| compound | system | functional | remark | result |
|---|---|---|---|---|
| formation of PtOCl₂(CO) and N₂ from PtCl₂(CO) and N₂O by gas-phase O-atom transfer | - | PBE0-D3(BJ)//ωB97X-D3(BJ) | the same calculation in ωB97M-V missed its lab check on activation energies; strong spin-orbit coupling is left out | enthalpic barrier at 298 K from infinitely separated reactants along the singlet reaction path 122.6 kJ/mol |
| gas-phase reaction Al(CH3)3 → Al(CH2)(CH3) + CH4 | - | ωB97M-V//PBE0-D3(BJ) in PySCF | this method missed its lab check on main-group barriers | ΔH‡ at 298 K for one step 322.6 kJ/mol |
| the gas-phase reaction TiCl4 + H2 → TiHCl3 + HCl | - | ωB97M(2)//PBE0-D3(BJ) | not checked against measurements | one-step barrier height in enthalpy at 298 K with respect to the free reactants 176.0 kJ/mol |
| gas-phase reaction As(NiPr2)3 → As(NHiPr)(NiPr2)2 + propene | - | r²SCAN-D4//PBE0-D3(BJ) | not checked against measurements | enthalpy of activation, ΔH‡, at T = 298 K for one step 247.9 kJ/mol |
| the gas-phase reaction Ge(tBu)Cl3 → GeHCl3 + Me2C=CH2 | - | ωB97M(2)//PBE0-D3(BJ) | not checked against measurements | enthalpy of activation, ΔH‡, at T = 298 K for one step 367.8 kJ/mol |
| reaction of SiCl₄ with HI to form SiCl₃I and HCl in the gas phase | - | PW6B95-D3(BJ)//ωB97X-D3(BJ) | the same calculation in ωB97M-V missed its lab check on activation energies | enthalpic barrier at 298 K from infinitely separated reactants along the singlet reaction path 169.7 kJ/mol |
| gas-phase reaction Fe(Me-amd)3 + H2O → Fe(OH)(Me-amd)2 + HMe-amd | Me-amd: N,N'-dimethylacetamidinato | r²SCAN-D4//PBE0-D3(BJ) | not checked against measurements; the saddle lies below the separated products; a ground state's spin is unsure; the barrier from the reactants' complex may be much higher | one-step barrier height in enthalpy at 298 K with respect to the free reactants -2.7 kJ/mol |
| the gas-phase reaction Sn(iPr-amd)2 + H2O → Sn(OH)(iPr-amd) + HiPr-amd | iPr-amd: N,N'-diisopropylacetamidinato | r²SCAN-D4//ωB97M-V | not checked against measurements; the saddle lies below the separated products; the reactants first form a complex; the barrier from the reactants' complex may be much higher | one-step barrier height in enthalpy at 298 K with respect to the free reactants -16.9 kJ/mol |
| gas-phase reaction Ti(iPr)4 → TiH(iPr)3 + propene | - | PBE0-D3(BJ) | not checked against measurements; the saddle lies below the separated products | enthalpy of activation, ΔH‡, at T = 298 K for one step 122.5 kJ/mol; single-step entropy of activation, ΔS‡, at 298 K and 1 bar -14 J/(mol K) |
| gas-phase reaction GaI3 + NH3 → GaI2(NH2) + HI | - | ωB97M(2)//ωB97M-V | not checked against measurements; the saddle lies below the separated products; the barrier from the reactants' complex may be much higher | one-step barrier height in enthalpy at 298 K with respect to the free reactants 68.4 kJ/mol |
| gas-phase abstraction reaction of SiHCl₃ with SiH₃ to give SiHCl₂ and SiH₃Cl | - | PBE0-D3(BJ)//ωB97X-D3(BJ) | the same calculation in ωB97M-V missed its lab check on activation energies | activation enthalpy ΔH‡ at 298 K for the doublet pathway from isolated reactants 59.1 kJ/mol |
| gas-phase reaction Sb(OiPr)3 → SbH(OiPr)2 + Me2CO | - | r²SCAN-D4//PBE0-D3(BJ) | not checked against measurements | enthalpy of activation, ΔH‡, at T = 298 K for one step 147.9 kJ/mol |